r2SCAN run on hexagonal Pu3GeC in P6_3/mmc finished: states at the Fermi level = 0.93 per eV per atom